Calculated properties

| Formula | Symmetry | Case | Method | Remark | Surface energy [J/m²] |
|---|---|---|---|---|---|
| Ca₇Mn₈Si₁₇O₄₈ | P1 | (110) surface plane | r2SCAN+U | - | 0.8 |
| Hf₁₂N₁₃ | I4/m | (100) surface plane | r²SCAN | - | 1.9 |
| Th3NiPt2 | Cmcm | (010) surface, no spin | r²SCAN | - | 1.1 |
| Cd₆Te₅S | P31m | (101̄0) surface plane | r2SCAN+rVV10 | - | 0.3 |
| B₃₇N₃₅ | Cm | (100) surface plane | r²SCAN | may be polar | 3.8 |
| HoGa₃ | Pm3̄m | (210) surface plane | r²SCAN | - | 1.0 |
| BaLa₃Al₄O₁₂ | Im3̄m | (211) surface plane | r²SCAN | - | 1.4 |
| MoRe₁₆OsAs₄₂ | Cm | (110) surface plane | r2SCAN+rVV10 | - | 1.1 |
| TiVGa6 | P4/mmm | (113) surface | r2SCAN+rVV10 | - | 1.6 |
| Y8AlSi2O16(AsO4) | P1 | (01-1) surface | r²SCAN | - | 1.2 |
| MgZnSe₂ | Pna2₁ | (110) surface plane | r2SCAN+rVV10 | - | 0.5 |
| Y2Ir3Al9 | Cmcm | (100) surface | r²SCAN | - | 1.9 |
| Mg₂Zr₃N₅ | Cmmm | (110) surface plane | r²SCAN | - | 1.5 |
| LiPb₃SiSe₄I₃ | P6₃ | (213̄1) surface plane | r²SCAN | perhaps lowered by a distortion | 0.2 |
| β-NdIr₂Si₂ | - | (112) surface plane | r²SCAN | - | 1.7 |
| KLaS2 | R-3m | (10-17) surface | r2SCAN+rVV10 | - | 0.6 |
| ScTaGe | P6̄2m | (0001) surface plane | r²SCAN | - | 1.9 |
| KIr₂PtGa₄ | P4/mmm | (101) surface plane | r²SCAN | - | 0.7 |
| Ag8PbMg25In6Te40 | P-4 | (101) surface | r2SCAN+rVV10 | perhaps lowered by a distortion | 0.5 |
| K₂Na₁₃ | P4₂/mnm | (110) surface plane | r²SCAN | - | 0.2 |
| CdGeN₂ | I4̄2d | (102) surface plane | r2SCAN+rVV10 | - | 1.9 |
| BaThAl | R3̄m | (0001) surface plane | r2SCAN+rVV10 | - | 0.4 |
| Zn5O2(PO4)2 | I-42d | (001) surface | r2SCAN+rVV10 | - | 0.9 |
| LiDyOF2 | Cmcm | (010) surface | r²SCAN | - | 0.3 |
| Cs₆Pb₅GaBr₁₈ | P1̄ | (101̄) surface plane | r2SCAN+rVV10 | perhaps lowered by a distortion | 0.2 |
| Sc₂InS₄ | Fd3̄m | (111) surface plane | r²SCAN | - | 0.5 |
| LiBiO3 | Pnna | (111) surface | r²SCAN | - | 0.9 |
| TlAgS | Pnma | (201) surface plane | r²SCAN | - | 0.3 |
| inverse spinel MgGa₂O₄ | Imma | (211) surface plane | r²SCAN | - | 1.7 |
| Y₂ON | R3̄m | (101̄7) surface plane | r²SCAN | - | 1.3 |
| MgGa₂SiN₄ | I4̄2m | (112) surface plane | r2SCAN+rVV10 | may be polar | 3.0 |
| CaPbMgTe3 | P3m1 | (11-20) surface | r2SCAN+rVV10 | - | 0.6 |